Calculated properties

According to PET-OMat-S (machine-learned potential), corundum-type Ga2O3 (under biaxial strain of +1% in the (0001) plane) has a lowest zone-center optical phonon frequency (negative if imaginary) of 136.1 cm-1.

According to DFT (PBEsol), Fe3CoPtNi (space group P4mm) (under biaxial strain of -1% in the (001) plane) has a unit-cell parameter a of 2.614 Å, a unit-cell parameter c of 10.27 Å, a ρ of 11.36 g/cc, a mean NN distance of 2.472 Å, a shortest Ni nearest-neighbour distance of 2.470 Å and a distance from Ni to its farthest first-shell neighbor of 2.614 Å.

At the SevenNet-0 (machine-learned potential) level, HfGe2SiO8 (space group Pm) (under biaxial strain of -1.6% in the (001) plane) shows an atomic volume of 9.9 Å^3/atom.

According to MACE-MPA-0 (machine-learned potential), CoRuAl2 (space group Fm-3m) has a VRH shear modulus G of 124.3 GPa, a VRH-averaged elastic modulus E of 309.5 GPa, a C11 of 350.9 GPa, a C12 of 128.3 GPa, a C44 of 133.8 GPa and a polycrystalline Poisson's ratio ν (Hill average) of 0.245.

According to rigid-ion Morse (force field), ordered Zr0.25Ti0.75O2 (space group C222) (uniaxial [001] strain of -3%) has an elastic strain energy of 7.681 meV per atom and a uniaxial stress σ (positive in tension) of -6.694 GPa.

At the DFT-LDA level, a nanosheet of BiSbSe2Te (isotropic in-plane strain of +1.5%) shows an elastic strain energy of 3.340 meV per atom and an avg. in-plane σ2D (tension > 0) of 1.209 N/m.

At the PBE+D3(BJ) level, ordered W0.25Mo0.75S2 (space group Pmm2) (remark: doubtful) shows a me* of 0.69 mₑ.

According to DFT (PBEsol), SrCaHf2O6 (space group P4/mmm) has a me* of 0.48 mₑ.

According to DFT (PBEsol), rhombohedral BaTiO3 (remark: doubtful: it includes the strain energy of another functional's geometry) has a ΔE relative to Pm-3m of -1.65 meV per atom.

According to DFT (PBEsol), CaHgAsI (space group Pmm2) has a lowest zone-center optical phonon frequency (negative if imaginary) of 23.55 cm-1.

At the CHGNet 0.3.0 (machine-learned potential) level, ordered In0.625Ga0.125Al0.25N (space group Cm) shows an atomic volume of 13.9 Å^3/atom.

According to r2SCAN meta-GGA, ordered Mg0.5Cd0.5Se0.5Te0.5 (space group Pmm2) has a ΔEf of -0.94 eV per atom.